Simulation summary

| Formula | Symmetry | System | Functional | Result | experiment |
|---|---|---|---|---|---|
| NiAl5 | C2/m | +4.5% biaxial strain in the (001) plane | DFT-PBEsol | electronic density of states near the Fermi level (within about 0.2 eV) 0.428 states/eV per atom; average in-plane stress (tensile positive) 5.004 GPa | - |
| Bi<sub>2</sub>CaPd<sub>4</sub>Zr | R-3m, No. 166 | - | LAK | electronic density of states near the Fermi level (within about 0.2 eV) 0.198 states/eV per atom | - |
| TaSi | Fm-3m | - | optB88-vdW | electronic density of states near the Fermi level (within about 0.2 eV) 0.584 states/eV per atom; ⟨v<sub>F</sub>⟩ 6.476 10⁵ m/s | - |
| cubic Laves phase HfV<sub>2</sub> | - | -2% biaxial strain in the (001) plane | DFT-PBEsol | electronic density of states near the Fermi level (within about 0.2 eV) 1.988 states/eV per atom; energy relative to the unstrained structure 1.435 meV atom⁻¹; average in-plane stress (tensile positive) -1.397 GPa | - |
| As<sub>2</sub>Ba<sub>3</sub>CaO | P4/mmm, No. 123 | - | DFT-PBE | electronic density of states near the Fermi level (within about 0.2 eV) 0.205 states/eV per atom | - |
| CoPdNi2 | C2/m | -1% uniaxial strain along [100] | DFT-PBE | electronic density of states near the Fermi level (within about 0.2 eV) 1.267 states/eV per atom; ⟨v<sub>F</sub>⟩ 2.515 10⁵ m/s; near-E<sub>F</sub> spin polarization -76.21 %; maximum local spin moment 1.824 Bohr magnetons; energy relative to the unstrained structure 1.088 meV atom⁻¹; applied uniaxial stress (σ > 0 for tension) -2.598 GPa | - |
| hexagonal close-packed Ru | - | - | DFT-r2SCAN | electronic density of states near the Fermi level (within about 0.2 eV) 0.786 states/eV per atom; ⟨v<sub>F</sub>⟩ 6.683 10⁵ m/s; melting point 2471 K | melting point 2310 °C (cph) |
| Nb<sub>4</sub>Ru<sub>5</sub>Ti | P4/mmm, No. 123 | - | DFT-r2SCAN | electronic density of states near the Fermi level (within about 0.2 eV) 0.987 states/eV per atom | - |
| CPbSnTe | R3m, No. 160 | +3% uniaxial strain along [11-20], other dimensions held | rev-vdW-DF2 | electronic density of states near the Fermi level (within about 0.2 eV) 0.352 states/eV per atom; applied uniaxial stress (σ > 0 for tension) 3.063 GPa | - |
| S<sub>4</sub>TaW | - | atomically thin sheet, on the lattice of TaWSe4 | DFT-PBE | electronic density of states near the Fermi level (within about 0.2 eV) 0.348 states/eV per atom | - |
| MnPtSb | F-43m | - | DFT-PBE | electronic density of states near the Fermi level (within about 0.2 eV) 0.304 states/eV per atom; ⟨v<sub>F</sub>⟩ 7.070 10⁵ m/s; near-E<sub>F</sub> spin polarization 65.65 %; maximum local spin moment 3.875 Bohr magnetons; Drude ħω_p (rms average over x, y and z) 4.660 eV; product of resistivity and electron mean free path, averaged over directions 17.51 10⁻¹⁶ Ω m² | ordered moment 4.02 μB (half-Heusler, for Mn, spin moment only, XMCD sum rules) |
| PdNiGe2 | Pmn21 | +2.4% uniaxial strain along [010] | DFT-PBEsol | electronic density of states near the Fermi level (within about 0.2 eV) 0.316 states/eV per atom; applied uniaxial stress (σ > 0 for tension) 1.952 GPa | - |